formula & space group & system & functional & result & lab value \\
\hline
Cu & - & thin film exposing the (111) face, approximately 8 Å thick, with Au on the outermost Cu sites & DFT-PBE & density of states N(E) averaged over approximately E$_F$ ± 0.2 eV 0.281 states/eV per atom & - \\
Ge$_2$Si & #156 & As-for-Si substitution (AsSi) (site 3 of 4), 1/12 substitution & DFT-PBEsol & ΔE$_{sub}$ 0.54 eV & - \\
chalcopyrite CuInSe2 & I-42d & - & DFT-r2SCAN & lattice parameter along the a axis 5.809 angstrom; unit cell dimension c 11.66 angstrom & a = 5.778, c = 11.572 Å (chalcopyrite, single crystal, Cu:In:Se = 24.4:23.7:51.9) \\
Ag$_4$GeCS$_6$ & #8 & - & DFT-PBE & lattice parameter along the a axis 7.005 angstrom; b-axis lattice constant 11.81 angstrom; unit cell dimension c 7.047 angstrom; density 4.042 g/cm3; mean distance to the closest neighbouring atom 2.134 angstrom; conventional unit-cell parameter β 93.55 ° & - \\